formula	space group	case	functional	remark	result
HfTa2CN2	Immm	-	DFT (PBEsol)	-	density of states N(E) averaged over approximately E$_{F}$ ± 0.2 eV 0.342 states/eV per atom; G$_{H}$ 161.9 GPa; Hill Young's modulus E$_{H}$ 413.3 GPa; free-carrier plasma energy averaged over all directions 7.135 eV; direction-averaged ρλ 8.057 10⁻¹⁶ Ω m²; VRH Poisson's ratio 0.277
RuIr$_{3}$	Pmmm	-	vdW-DF-cx	-	mean atomic volume 14.0 Å³/atom
FeIr$_{3}$	P4/mmm	(001) in-plane biaxial strain of +2.25%, no out-of-plane cell relaxation	DFT (PBEsol)	-	calculated band gap 0.00 eV
BaZnCuSi	R3m	-	DFT (PBEsol)	-	bulk modulus 58 GPa
ZrSnO$_{4}$	Cmmm	under 8 GPa pressure	HSE06 hybrid DFT	-	mean atomic volume 12.0 Å³/atom
AuBO$_{2}$	Cc	-	DFT (PBEsol)	-	Debye temperature Θ$_{D}$ from the average sound velocity 192.7 K
Al$_{4}$TiGeO$_{10}$	Amm2	-	MACE-MPA-0 (machine-learned potential)	-	bulk modulus 187 GPa
KIF$_{2}$	P6$_{3}$/mmc	under biaxial strain of +1.5% in the (10$\bar{1}$0) plane	WC	without LO-TO splitting	ω$_{max}$(Γ) 464 1/cm